## orthorhombic C2N2S2 (P212121, no. 19)
HSE06+D3(BJ) results
computed minimum direct band gap: 3.720 eV

## hexagonal AlB2As3 (P63mc, no. 186)
r2SCAN meta-GGA results
median optical excitation energy: 5.234 eV

## tetragonal Ti2Zr2O (P4/mmm, no. 123)
r2SCAN meta-GGA results
elastic stiffness coefficient c33: 215.1 GPa
elastic stiffness coefficient c44: 80.18 GPa
Poisson's ratio (Voigt–Reuss–Hill average): 0.281
longitudinal sound speed in the polycrystalline material: 6.415 km s⁻¹
transverse acoustic velocity vT in polycrystalline form: 3.538 km s⁻¹
ΘD (elastic): 459.3 K

## NaGaP (C2/m)
r2SCAN meta-GGA results
harmonic average of the effective mass of holes over crystal directions: 0.596 mₑ

## cubic Sr2ZrTaO6 (Fm-3m, no. 225), lattice fixed to that of Ba2ZrTaO6
HSE06 hybrid DFT results
incompressibility: 153 GPa

## SnTiSe4 (P-42c)
r2SCAN meta-GGA results
density of states within about 0.4 eV of the Fermi energy: 0.165 states/eV per atom

## Co2NiAl3 (P3m1)
EAM (force field) results
lowest ω_opt(Γ) (< 0 if imaginary): 66.38 cm^-1

## tetragonal Pb5CdSe3S3 (P4/mmm, no. 123)
DFT (PBEsol) results
incompressibility: 56 GPa